Simulation summary

When a C atom (bonded to H and 2 C, and to Ru of the surface; one of 3 alike) of intact adsorbed benzene on clean Ru(0001) (adsorbed at a surface density of 0.99 × 10¹⁴ per cm²) is calculated with RPBE ΔSCF on r2SCAN+rVV10 geometries (remark: its lab check passed, but had no case like this), the E_B(C 1s) (E_F = 0, calibrated to one experimental line) is 284.23 eV.
When a C atom (in C11H24N3Zr; bonded to H, 2 C and Zr; one of 5 alike) of reacted ZrCp(NMe2)3 (turned into C11H24N3Zr (with H from the slab, on O)) on amorphous SiO₂ bearing 4.1 OH groups per square nanometer (adsorbed at a surface density of 0.69 × 10¹⁴ per cm²) is calculated with HSE06 ΔSCF on r2SCAN+rVV10 geometries (remark: its lab check passed, but had no case like this; one small patch, and a learned potential made the glass; the surface is metastable, as it has a lower form; other products may be lower), the C 1s core ionization energy (relative to the vacuum level of the surface with no adsorbate, calibrated using one experimental peak) is 289.84 eV.
When a C atom (in CO; bonded to O, and to 3 Mo of the surface) of reacted CO2 (split into O (on Mo) and CO (on Mo)) on clean Mo(110) (adsorbed at a surface density of 0.89 × 10¹⁴ per cm²) is calculated with r2SCAN ΔSCF on r2SCAN+rVV10 geometries (remark: other products may be lower), the E_B(C 1s) (E_F = 0, calibrated to one experimental line) is 284.71 eV.
When a C atom (bonded to 3 H and N; one of 3 alike) of intact adsorbed NMe3 on bare (0001) surface of α-Al₂O₃ (adsorbed at a surface density of 0.73 × 10¹⁴ per cm²) is calculated with HSE06 ΔSCF on r2SCAN+rVV10 geometries, the C 1s core ionization energy (relative to the vacuum level of the surface with no adsorbate, calibrated using one experimental peak) is 291.45 eV.
We ran r2SCAN ΔSCF on r2SCAN+rVV10 geometries on a C atom (bonded to 2 H and C, and to Ga of the surface) of intact adsorbed C2H4 on amorphous InGaZnO₄ bearing 6.9 OH groups per square nanometer (adsorbed at a surface density of 0.86 × 10¹⁴ per cm²) (remark: its lab check passed, but had no case like this; one small patch, and a learned potential made the glass; the surface is metastable, as it has a lower form; a bond of the surface opens) and found that its C 1s core ionization energy (relative to the vacuum level of the surface with no adsorbate, calibrated using one experimental peak) is 288.65 eV.
We ran PBEsol ΔSCF on r2SCAN+rVV10 geometries on a C atom (in C2H3O2; bonded to 2 O and C) of reacted acetic acid (split into C2H3O2 (on Hf) and H (on O)) on (-111) face of monoclinic-phase HfO₂ hydroxylated to 2.3 terminal and 2.3 bridging OH nm⁻² with 2.3 coadsorbed H₂O nm⁻² (adsorbed at a surface density of 0.76 × 10¹⁴ per cm²) (remark: its lab check passed, but had no case like this; other products may be lower; less sure, as electrons probably drifted into a level that the hole pulls down) and found that its C 1s core ionization energy (relative to the vacuum level of the surface with no adsorbate, calibrated using one experimental peak) is 293.41 eV.